triclinic Li2UF8 (P-1, #2), spin-paired calculation
functional: r2SCAN+rVV10
mean atomic volume: 12 Å³/atom

orthorhombic Mn3O4 (Cmmm, #65)
functional: r2SCAN+U
magnetic moment: 0.0 Bohr magnetons per atom
lab value: Mn3O4 (spinel): saturation moment per atom 0.264 μB (4 K)